Within HSE06 (partly with r²SCAN force constants) + T-matrix and Boltzmann transport, interstitial P in 4H-SiC (space group P63mc) (4H polytype, charge +3, no free-carrier scattering, averaged over directions) (remark: the same calculation in r2SCAN missed its lab check on dopants that give free carriers; the defect's scattering is probably a little low; from a small supercell, whose images affect the defect strongly) is found to have a 300 K lattice thermal conductivity at a defect density of 1E17 cm-3 of 471 W/(m·K), a lattice thermal conductivity at 300 K for a defect concentration of 1 × 10¹⁸ cm⁻³ of 464 W/(m·K), a κ_ph (T = 300 K, n_def = 1 × 10¹⁹ cm⁻³) of 413 W/(m·K), a lattice heat conductivity for 1 × 10²⁰ defects per cubic centimetre at 300 K of 266 W/(m·K) and a κ_L at 300 K with 1 × 10²¹ defects/cm³ of 122 W/(m·K).